{"compound": "Y2CoSi2", "space_group": "C2/m", "method": "r2SCAN", "crystal elongation from the Wulff construction": 1.26, "flatness of the equilibrium crystal shape": 1.184, "surface area fraction of the dominant form on the equilibrium crystal shape [%]": 27, "area-weighted mean surface energy from the Wulff construction [J m-2]": 1.32, "E_form (5 nm NP) [eV atom⁻¹]": -0.561, "sphericity of the Wulff shape": 0.91}
{"compound": "ordered Y2Mg0.5Cd0.5Ge2", "space_group": "P4/mbm", "method": "r2SCAN", "average energy of a set of vacancies [eV]": 1.64}
{"compound": "strontium lanthanum gallate", "space_group": "P2_12_12_1", "method": "HSE06", "net spin moment [μB/atom]": 0.0}
{"compound": "Cu2InBTe4", "space_group": "I-4", "method": "r2SCAN", "net spin moment [μB/atom]": 0.0}